DFT results

Compound  Space group  System  Theory  Remark  Result
single Ru adatom on Ru(0001), with a full layer of H in fcc hollows  -  -  transition-state theory on RPBE with r2SCAN+rVV10's prefactor  the same calculation in r2SCAN+rVV10 missed its lab check on barriers; the adatom is metastable, as it's lower once it enters or rearranges the surface; it has partly or wholly broken a bond of the surface; functionals disagree on its spin  Γ_hop per path in the easiest direction at 25 °C 500000 s⁻¹; Γ_hop per path in the easiest direction at 100 °C 1e+07 s⁻¹; Γ_hop per path in the easiest direction at 250 °C 3.3e+08 s⁻¹; Γ_hop per path in the easiest direction at 400 °C 2.3e+09 s⁻¹
B2 PdCu  Pm-3m, no. 221  r²SCAN geometry  LAK + Boltzmann transport with a constant mean free path  not checked against measurements  transverse orbital magnetoresistance Δρ/ρ at Bλ = 100 T nm (averaged over three axes) 0.87 %; transverse orbital magnetoresistance Δρ/ρ at Bλ = 1000 T nm (averaged over three axes) 19 %; orbital Δρ/ρ (B ∥ I, three-axis average, Bℓ = 100 T nm) 0.32 %; orbital Δρ/ρ (B ∥ I, three-axis average, Bℓ = 1000 T nm) 4.1 %
surface step CH3C(CH)CH2* + O* → CH3C(CH)CH* + OH* on the (110) face of tungsten  -  -  r2SCAN+rVV10//rev-vdW-DF2  not checked against measurements  reaction energy with each species adsorbed separately 0.77 eV
the reaction CHNH* → HCN* + H* on Si-terminated tetragonal MoSi2(112)  -  -  RPBE//rev-vdW-DF2  -  intrinsic activation energy of the surface step, from the adsorbed reactant 0.95 eV
otherwise clean 2×1-reconstructed Si(001) with one Ge atom at the closest like top site that shares no bond with the site  -  reaction H* + H* → H2(g) (recombinative desorption) at the two atoms of one dimer (Si-H and Si-H), 2.36 nm² surface cell  r2SCAN+rVV10  this method missed its lab check on barriers  forward reaction barrier, Ea,fwd 2.46 eV; Ea,rev (from adsorbed products) 0.46 eV
SiH3F* on Mo(110)  -  -  optB88-vdW//rev-vdW-DF2  the same calculation in rev-vdW-DF2 missed its lab check on binding energies  harmonic ΔG_ads at 200 °C, 10 Pa -1.13 eV; harmonic ΔG_ads at 300 °C, 10 Pa -0.88 eV; harmonic ΔG_ads at 400 °C, 10 Pa -0.63 eV
the gas-phase reaction ZrCp2Me2 + HF → ZrCpMe2F + CpH  -  -  ωB97M(2)//PBE0-D3(BJ)  not checked against measurements  enthalpy of reaction at 298 K 0.8 kJ/mol
gas-phase reaction Sb(SMe)3 → Sb(SMe)2 + SMe  -  -  PBE0-D3(BJ)  -  Sb-S bond length to the leaving ligand in the reactant 2.425 angstrom; overall Wiberg-Mayer bond order between the leaving ligand and the rest of the complex 0.92; relaxed force constant (1/compliance constant) of the scissile bond 166 N/m; q_Bader(leaving ligand) in the reactant -0.39 e; electronic bond dissociation energy without fragment relaxation 259 kJ/mol
hfac* + N2H4* → Hhfac* + NH2NH* on Ir(111)  -  Hhfac: hexafluoroacetylacetone (enol), hfac: hexafluoroacetylacetonate  harmonic transition-state theory on r2SCAN+rVV10//rev-vdW-DF2  the same calculation in rev-vdW-DF2 missed its lab check on barriers  log10 of the reverse rate constant in s⁻¹ at 300 °C, per site at unit coverages 10.7
an isolated pair of neutral Ti and Au atoms  -  lowest electronic state found, head-on collision, by centre-of-mass energy  scalar-relativistic ωB97M-V  not checked against measurements  apsis of the collision at 1 eV 1.917 angstrom; apsis of the collision at 3 eV 1.809 angstrom; apsis of the collision at 10 eV 1.600 angstrom; apsis of the collision at 30 eV 1.364 angstrom; apsis of the collision at 100 eV 1.096 angstrom; apsis of the collision at 300 eV 0.865 angstrom
the gas-phase dissociation nOctSH → CH3CH2CH2CH2CH2CH2CH2CHSH + H  -  parent molecule: 1-octanethiol  r2SCAN-D4//ωB97X-D3(BJ)  not checked against measurements  bond dissociation energy at 0 K 3.72 eV
reaction Co(CH2CHCH2)(CO)3(g) + 2/3 Si3H8(g) → CoSi2(s) + 1/2 C2H4(g) + C2H2(g) + 3 CO(g) + 19/6 H2(g)  -  -  optB88-vdW//rev-vdW-DF2  this method missed its lab check, putting depositions too far uphill  electronic contribution to the reaction energy 3.15 eV; Gibbs free energy of reaction at 200 °C and 1 bar partial pressure of each gas -0.92 eV; Gibbs free energy of reaction at 300 °C and 1 bar partial pressure of each gas -1.66 eV; Gibbs free energy of reaction at 400 °C and 1 bar partial pressure of each gas -2.41 eV